First-principles data

With GGA-PBEsol, we obtain for ZrMoCoSi2 (I-4m2) (+1% biaxial strain in the (001) plane) a strain perpendicular to the (001) plane of -1.163 %.

With GGA-PBEsol, we obtain for ZrTaCu2 (P4mm) (+3% biaxial strain in the (001) plane) a strain perpendicular to the (001) plane of -4.823 %.

Calculations on CuGaI<sub>4</sub> (#82) (+1.5% biaxial strain in the (001) plane) with GGA-PBEsol yield a strain perpendicular to the (001) plane of -1.290 %.

Calculations on TiNb3CN3 (P4/mmm) (-2% biaxial strain in the (001) plane) with r²SCAN yield a strain perpendicular to the (001) plane of 1.045 %.

With GGA-PBEsol, we obtain for CoPt2Ni3Si6 (P4mm) (-0.5% biaxial strain in the (001) plane) a strain perpendicular to the (001) plane of 0.350 %.

With GGA-PBEsol, we obtain for Rb<sub>4</sub>KNaAu<sub>2</sub>O<sub>2</sub> (#123) (-3% biaxial strain in the (001) plane) a strain perpendicular to the (001) plane of 1.266 %.

Calculations on La2RuAlO6 (I4/m) (+1.5% biaxial strain in the (001) plane) with GGA-PBEsol yield a strain perpendicular to the (001) plane of -1.114 %.

Calculations on SrCu<sub>2</sub>Sb<sub>2</sub> (#129) (-1% biaxial strain in the (001) plane) with r²SCAN yield a strain perpendicular to the (001) plane of 1.007 %.

With PBE+D3(BJ), we obtain for AlPS<sub>2</sub>Te<sub>2</sub> (#5) (+1.5% biaxial strain in the (001) plane) a strain perpendicular to the (001) plane of -1.969 %.

With GGA-PBEsol, we obtain for Ir<sub>2</sub>GeSi<sub>2</sub> (#139) (+1.5% biaxial strain in the (001) plane) a strain perpendicular to the (001) plane of -1.326 %.

With GGA-PBEsol, we obtain for ZnSnSb2 (I-42d) (-1.2% biaxial strain in the (001) plane) a strain perpendicular to the (001) plane of 1.225 %.

With r²SCAN, we obtain for Zn3S2Se (I-4m2) (-0.5% biaxial strain in the (001) plane) a strain perpendicular to the (001) plane of 0.581 %.

Calculations on CaCdO<sub>2</sub> (#123) (+3.6% biaxial strain in the (001) plane) with GGA-PBE yield a strain perpendicular to the (001) plane of -2.450 %.

Calculations on NiAg<sub>2</sub>Al<sub>3</sub> (#123) (+1.5% biaxial strain in the (001) plane) with GGA-PBE yield a strain perpendicular to the (001) plane of -2.671 %.

Calculations on NiAl<sub>2</sub> (#139) (+1% biaxial strain in the (001) plane) with GGA-PBEsol yield a strain perpendicular to the (001) plane of -0.975 %.

With GGA-PBEsol, we obtain for RuIrGeSi (#99) (-1% biaxial strain in the (001) plane) a strain perpendicular to the (001) plane of 1.064 %.

Calculations on CrCoAs (#129) (+1.5% biaxial strain in the (001) plane) with LDA yield a strain perpendicular to the (001) plane of -0.934 %.

With r²SCAN, we obtain for ZrTi<sub>4</sub>N<sub>5</sub> (#87) (+1% biaxial strain in the (001) plane) a strain perpendicular to the (001) plane of -0.439 %.

Calculations on Fe13Mn3 (P4/mmm) (+0.75% biaxial strain in the (001) plane) with GGA-PBEsol yield a strain perpendicular to the (001) plane of -0.792 %.

With GGA-PBEsol, we obtain for Cd2SeTe (P-4m2) (+1% biaxial strain in the (001) plane) a strain perpendicular to the (001) plane of -1.448 %.

Calculations on CoNi<sub>2</sub>Cu (#99) (-3% biaxial strain in the (001) plane) with GGA-PBE yield a strain perpendicular to the (001) plane of 3.552 %.

Calculations on AuBr (P42/ncm) (+2.4% biaxial strain in the (001) plane) with PBE+D3(BJ) yield a strain perpendicular to the (001) plane of -3.119 %.

Calculations on LaCuOSe (#129) (+1% biaxial strain in the (001) plane) with GGA-PBEsol yield a strain perpendicular to the (001) plane of -1.195 %.

Calculations on Sr2RuNbO6 (I4/m) (+0.75% biaxial strain in the (001) plane) with GGA-PBEsol yield a strain perpendicular to the (001) plane of -0.453 %.